Calculated properties

Crystal	Space group	Method	net magnetic moment excluding Ho 4f moments [μB per formula unit]
Eu2HoTaO6	P21/c	r²SCAN	0.00